Calculations on the (10-10) facet of Mg3Ir2RhIn3 (P-62m) (film 6.6 angstroms in thickness) with hybrid DFT (HSE06) (remark: doubtful: the k-mesh, or the interpolation on it, may be too coarse) yield a work function of 4.13 eV.

With hybrid DFT (HSE06), we obtain for the (110) surface of Pt3Ag2 (I4/mmm) (3.9 Å film) a work function of 5.19 eV.

Calculations on the (001) surface of V4SbSe8 (F-43m) (10.2 Å film) with hybrid DFT (HSE06) (remark: doubtful) yield a work function of 5.39 eV.

Calculations on a freestanding sheet of Cu2Sb2Se5 (C2/m) (2-layer stack) with vdW-DF2 yield a work function of 5.88 eV.

Calculations on the (100) facet of SrMgHfPt2 (I-4m2) (film 6.5 angstroms in thickness) with TM yield a work function of 3.53 eV.

With DFT (r2SCAN), we obtain for the (11-20) facet of Co3Pt2NiSi3 (P3m1) (film 3.8 angstroms in thickness) (remark: doubtful) a work function of 4.97 eV.

With HSE03, we obtain for the (010) facet of LuWO4 (P2/c) (film 16.4 angstroms in thickness) a work function of 3.52 eV.

Calculations on the (11-20) facet of Ba2SrZn2Ga2 (R-3m) (film 6.7 angstroms in thickness) with optB88-vdW (remark: doubtful) yield a work function of 2.90 eV.

With DFT (r2SCAN), we obtain for the (110) facet of TaCu5 (P4/mmm) (film 3.8 angstroms in thickness) a work function of 4.42 eV.

With DFT-PBEsol, we obtain for the (110) facet of W2Mo (I4/mmm) (film 11.1 angstroms in thickness) a work function of 4.79 eV.

Calculations on the (110) facet of Fr3Bi (Fm-3m) (film 6.6 angstroms in thickness) with BEEF-vdW yield a work function of 2.38 eV.

Calculations on the (10-10) facet of AuPd2InSn2 (P-3m1) (film 7.9 angstroms in thickness) with r2SCAN+SOC yield a work function of 4.44 eV.

Calculations on a slab model of the (001) surface of InSe (roughly 9 angstroms thick) with rMS-RPBEl (remark: doubtful) yield a work function of 4.12 eV.

Calculations on the (110) facet of HfMoO4 (I41/amd) (film 7.0 angstroms in thickness) with DFT-PBEsol (remark: doubtful) yield a work function of 3.59 eV.

Calculations on the (001) facet of Ba2InTe4 (P21/m) (film 9.3 angstroms in thickness) with DFT-PBEsol (remark: doubtful) yield a work function of 3.01 eV.

With hybrid DFT (HSE06), we obtain for the (110) surface of Au5Cu3 (P4/mmm) (10.0 Å film) a work function of 4.73 eV.

Calculations on the (11-20) facet of Hf6CN2 (P-31m) (film 11.1 angstroms in thickness) with DFT-PBEsol yield a work function of 3.31 eV.

With SCAN+rVV10, we obtain for the (11-20) facet of Sb3Te2 (R-3m) (film 10.5 angstroms in thickness) a work function of 4.81 eV.

With DFT (r2SCAN), we obtain for the (100) facet of Y2RhAl4Ge2 (I4/mmm) (film 4.2 angstroms in thickness) a work function of 3.91 eV.

With HISS, we obtain for the (101) facet of Nb5AlSn2 (I4/mcm) (film 11.6 angstroms in thickness) a work function of 4.11 eV.

Calculations on the (0001) facet of Mg2PdAl (P63/mmc) (film 17.2 angstroms in thickness) with hybrid DFT (HSE06) yield a work function of 3.12 eV.

Calculations on the (110) facet of Ru2Ir3Zn (P4/mmm) (film 11.5 angstroms in thickness) with vdW-DF yield a work function of 4.70 eV.

Calculations on a slab model of the (110) surface of Ti4IrCu (approx. thickness 8 Å, Ag instead of the outermost Cu) with DFT-PBEsol yield a work function of 4.26 eV.

With DFT (r2SCAN), we obtain for the (110) surface of LuNiAl2 (Cmcm) (11.1 Å film) a work function of 4.59 eV.